RbCuF6 (R-3m), constrained to the RbAgF6 lattice by DFT-r2SCAN (remark: doubtful) -> electron effective mass m* 3.60 m_e
SnSi5C6 (P-4m2) by DFT-PBEsol (remark: doubtful) -> electron effective mass m* 0.29 m_e
Sr3SnHf2O9 (P4/mmm), P = 1.5 GPa by DFT-PBEsol -> electron effective mass m* 0.42 m_e
Pb3Cd2S5 (I4/mmm), (100)-plane biaxial strain: +1.5%, cell clamped out of plane by r²SCAN+rVV10 -> electron effective mass m* 0.27 m_e
C10H12N4O5Te (P1) by HISS (remark: doubtful) -> electron effective mass m* 3.00 m_e
C10H15N3S8 (P1) by HSE06+D3 (remark: doubtful) -> electron effective mass m* 2.89 m_e
Li2CuPS4 (Pc), constrained to the Li2CuSbS4 lattice by DFT-PBEsol -> electron effective mass m* 1.05 m_e
Na2SnCl4 (Cmmm) by DFT-HSE06 -> electron effective mass m* 0.66 m_e